PbAlIO6 (space group P312, trigonal)
functional: HSE06 with spin-orbit coupling
uniaxial spin fraction at the CB edge (HSE06): 50 %
HSE06 spin splitting at the conduction band minimum: 15 meV
energy gap Eg from the HSE06 hybrid functional with spin–orbit interaction: 3.25 eV
HSE06 spin splitting at the valence band maximum: 2 meV
Rashba parameter at the conduction band minimum (HSE06): 0.34 eV Å
HSE06-calculated overall uniaxial share of spin polarisation at the conduction band edge: 50 %

PbHg2SeS2 (space group C2)
functional: HSE06 with spin-orbit coupling
uniaxial spin fraction at the CB edge (HSE06): 97 %
HSE06 spin splitting at the conduction band minimum: 102 meV
energy gap Eg from the HSE06 hybrid functional with spin–orbit interaction: 1.57 eV
HSE06 spin splitting at the valence band maximum: 52 meV
Rashba parameter at the conduction band minimum (HSE06): 0.88 eV Å
HSE06-calculated overall uniaxial share of spin polarisation at the conduction band edge: 77 %